Calculated properties

| formula | symmetry | system | method | remark | result |
|---|---|---|---|---|---|
| Cs2NiCl5 | I4mm, tetragonal | - | PBEsol+DMFT | - | max. long-lived d moment (PM state) 1.034 μB; instantaneous d-shell moment (maximum over sites) 1.383 μB |
| In3GaAs4 | P3m1 | (11-20) surface, 10.5 Å film | DFT-r2SCAN | - | VBM depth below vacuum 5.23 eV |
| Li2Si3GeAs6 | P1, triclinic | - | DFT-HSE06 | - | calculated E_g 0.54 eV |
| Zr3N2 | R3m, rhombohedral | (11-20) slab, 6.4 Å thick film | PET-OMat-S (machine-learned potential) | - | γ_surf 1.84 J/m2 |
| Mo20B11C | C222, orthorhombic | - | DFT-r2SCAN | - | a 8.291 Å; b-axis lattice constant 10.88 Å; lattice parameter c 8.295 Å |
| ScInTe3 | Cc | Bi substituting for Te (next to 1 In and 2 Sc), 1 in 18 | DFT (LDA) | doubtful: it includes the strain energy of another functional's geometry | substitutional energy 1.55 eV |
| Nb6WRh | I4/mmm, tetragonal | neutral Rh_Nb defect (8-fold site), 32-atom cell, μ_i = μ_i(pure element) | r2SCAN+SOC | doubtful: it includes the strain energy of another functional's geometry | E_form -0.57 eV |
| ZnAl3 | P4/mmm, tetragonal | (110) slab, 8.0 Å thick film | WC | - | WF 4.46 eV |
| Sc2SnN | - | (11-20) film, approximately 10 Å thick, indexed in the ordered unit cell, with Lu on the outermost Sc sites | DFT-HSE06 | - | WF 3.00 eV |
| Mg7PTe8 | Cm, monoclinic | distant dopant pair | TPSS | doubtful: it includes the strain energy of another functional's geometry | pair interaction energy E_int (negative values indicate attraction) -0.189 eV |
| Ba3Hf3As5P | Cm, monoclinic | - | PET-OMat-S (machine-learned potential) | - | bulk modulus B 66 GPa |
| Pb2SeTe | I41/amd | (100) surface, 6.3 Å film | DFT-r2SCAN | - | γ_surf 0.13 J/m2 |